PET-OMat-S+D3(BJ) (machine-learned potential) run on Sc2O2S (space group P-3m1) finished: modulus of rigidity (Hill average) = 74.85 GPa, polycrystalline Young's modulus (Hill) = 191.0 GPa, C11 = 235.8 GPa, C12 = 102.4 GPa, C13 = 94.53 GPa, C33 = 225.7 GPa
PET-OMat-S (machine-learned potential) run on MgGeAs2 (space group Pna21) finished: modulus of rigidity (Hill average) = 25.25 GPa, polycrystalline Young's modulus (Hill) = 64.94 GPa, highest Γ-point phonon frequency of the simulation cell = 281.8 cm-1, ν_H = 0.286, longitudinal sound velocity v_l (polycrystalline) = 4.593 km/s, polycrystalline shear wave velocity = 2.514 km/s
CHGNet 0.3.0 (machine-learned potential) run on B20-type MnGe finished: average volume per atom = 13.4 Å^3/atom
hybrid DFT (HSE06) run on RaAu₂I₆ (space group I4/mmm, No. 139) (remark: doubtful: it includes the strain energy of another functional's geometry) finished: formation energy = -0.70 eV per atom